compound	space group	theory	remark	energy of mixing from LuScSi2O7 and LuScGe2O7 in the C2 structure [meV/atom]
LuScSiGeO₇	P1, triclinic	HSE06	doubtful: it includes the strain energy of another functional's geometry	5.814